DFT results

Compound, Symmetry, System, Method, Remark, Valence band maximum below the vacuum level [eV]
rhombohedral ordered In0.5Ga0.5Se, R3m, "2D sheet, 3-layer stack", PBE+D3(BJ), doubtful, 5.63